1. GeAt2 (space group P6_3mc): r²SCAN+rVV10 formation energy -0.43 eV per atom
2. Sc4In3Te (space group Cmmm): PET-OMAD-S (machine-learned potential) formation energy -0.41 eV per atom
3. NiPbH6 (space group R-3m): DFT-r2SCAN formation energy 0.20 eV per atom
4. SrPdIn (space group P-62m): DFT-r2SCAN formation energy -0.69 eV per atom
5. CaRhS3 (space group Cmcm): DFT-PBEsol formation energy -1.03 eV per atom
6. Hg4SSe2Te (space group R3m): DFT-PBEsol formation energy -0.16 eV per atom
7. MgZnInAl2 (space group I4mm): DFT-HSE06 (remark: doubtful: it includes the strain energy of another functional's geometry) formation energy 0.04 eV per atom
8. Ca3Mg2Li2P4 (space group P-3m1): MACE-MPA-0+D3(BJ) (machine-learned potential) formation energy -1.05 eV per atom
9. LiAl2 (space group Fm-3m): PET-OMat-S (machine-learned potential) formation energy 0.20 eV per atom
10. Pb4Sn4SeTe7 (space group R3m): rSCAN (remark: doubtful: it includes the strain energy of another functional's geometry) formation energy -0.40 eV per atom
11. Fe7Si (space group I4/mmm): DFT-PBEsol formation energy -0.18 eV per atom
12. Sc4SnSe3 (space group Cmmm): DFT-PBEsol formation energy -1.41 eV per atom
13. PuCd3 (space group Pm-3m): DFT-PBEsol (remark: not the ground state) formation energy 0.01 eV per atom
14. ZrNbSe2Te2 (space group P-3m1): DFT-HSE06 (remark: doubtful: it includes the strain energy of another functional's geometry) formation energy -0.91 eV per atom
15. In3B2PAs4 (space group Imm2): DFT-PBEsol formation energy 0.16 eV per atom
16. RhPd5 (space group Cmmm): PET-OMat-S (machine-learned potential) formation energy 0.04 eV per atom
17. BaZrS4 (space group C2/c): SevenNet-l3i5 (machine-learned potential) formation energy -1.40 eV per atom
18. Tl2CrF6 (space group P-3m1): DFT (LDA) formation energy -2.59 eV per atom
19. Sn3Sb (space group I-42d): DFT-PBEsol formation energy -0.02 eV per atom
20. Pb2SnS2Te (space group P3m1): SCAN (remark: doubtful: it includes the strain energy of another functional's geometry) formation energy -0.43 eV per atom
21. Hf2IrPtCu2Al2 (space group P-4m2): DFT-PBEsol formation energy -0.70 eV per atom
22. PdNiInBi (space group P4mm): SevenNet-0 (machine-learned potential) formation energy -0.06 eV per atom
23. CsTaSb2O8 (space group C2/m): SevenNet-l3i5+D3(BJ) (machine-learned potential) formation energy -1.75 eV per atom
24. Ba2AuSe2Br (space group R-3m): vdW-DF (remark: doubtful: it includes the strain energy of another functional's geometry) formation energy -1.65 eV per atom